InGaPSb (space group P3m1), -1.6% equibiaxial strain in (0001) | DFT (PBE) | DOS near E_F (about ±0.2 eV): 0.201 states/eV per atom | average band velocity magnitude at E_F: 3.543 10⁵ m/s | E_strain: 4.427 meV atom⁻¹ | mean in-plane stress σ_∥ (positive = tensile): -1.478 GPa
K2CoNiF6 (space group P4/mmm) | DFT (r2SCAN) (remark: doubtful: it includes the strain energy of another functional's geometry) | enthalpy of formation: -2.37 eV atom⁻¹